According to r²SCAN, CoCuNSr2 (space group P4/mmm) has a CIELAB lightness L* of 72, a CIELAB red-green coordinate a* of -4, a b* (CIELAB color) of 0.00 and a CIELAB chroma C* of 4.